## slab model of the orthorhombic Pca21 ZrO2 (111) surface (free-standing, 5 cation layers), biaxially strained by -1.5%, positive and negative faces capped with OH⁻ and H⁺ respectively, 1 of each per 44 Å² cell, polar axis [001]
r2SCAN on r2SCAN+rVV10 geometries results
remark: not checked against measurements; the bare film is only metastable
ΔE per surface charge pair added by H2O uptake, vs. the bare slab (negative if favorable): -2.324 eV